Simulation summary

With DFT-PBEsol, we obtain for GeLaO₈SiTa (I4̄m2, #119) ((100) in-plane biaxial strain of -0.75%) a unit-cell parameter c of 6.086 Å, a ρ of 6.214 g/cm3, a mean NN distance of 1.794 Å, a smallest first-neighbour distance of oxygen of 1.667 Å, a longest O bond length in the first coordination shell of 1.761 Å and an out-of-plane strain ε$_⊥$ for the (100) orientation of 0.446 %.
Calculations on MgZnO2 (R3m) (+1% biaxial strain in the (10-10) plane) with DFT-PBE yield a unit-cell parameter c of 16.07 Å, a ρ of 4.072 g/cm3, a mean NN distance of 1.998 Å, a smallest first-neighbour distance of magnesium of 1.989 Å, a longest Mg bond length in the first coordination shell of 2.003 Å and an out-of-plane strain ε$_⊥$ for the (10$\bar{1}$0) orientation of -0.960 %.